Q: What does r2SCAN+U and HSE06 give for rhombohedral Bi1 In1 Ni2 O6 (#146) (remark: signs depend on the cell's orientation)?
A: The piezoelectric coefficient d11 is -0.9 pC/N, the piezoelectric coefficient d14 is -0.1 pC/N, the piezoelectric coefficient d15 is -2.6 pC/N, the piezoelectric coefficient d22 is -1.3 pC/N, the piezoelectric coefficient d31 is -0.9 pC/N and the piezoelectric coefficient d33 is 5.4 pC/N.

Task: estimate the PBEsol+U result for monoclinic La5 O12 V2 (#5) (remark: signs depend on the cell's orientation).
Answer: piezoelectric coefficient d14 -5.0 pC/N, piezoelectric coefficient d16 2.9 pC/N, piezoelectric coefficient d21 1.8 pC/N, piezoelectric coefficient d22 -7.5 pC/N, piezoelectric coefficient d23 0.2 pC/N and piezoelectric coefficient d25 1.1 pC/N

Task: estimate the r2SCAN+rVV10 and r2SCAN result for monoclinic tin(II) phosphite (#9) (remark: signs depend on the cell's orientation).
Answer: piezoelectric coefficient d11 6.2 pC/N, piezoelectric coefficient d12 -3.0 pC/N, piezoelectric coefficient d13 7.8 pC/N, piezoelectric coefficient d15 10.0 pC/N, piezoelectric coefficient d24 9.9 pC/N and piezoelectric coefficient d26 -16.6 pC/N

Q: What does r2SCAN+rVV10 and r2SCAN give for orthorhombic Al1 Sr2 Te5 Y1 (#36) (remark: signs depend on the cell's orientation)?
A: The piezoelectric coefficient d15 is 2.8 pC/N, the piezoelectric coefficient d24 is 0.8 pC/N, the piezoelectric coefficient d31 is 1.3 pC/N, the piezoelectric coefficient d32 is 7.3 pC/N and the piezoelectric coefficient d33 is -5.3 pC/N.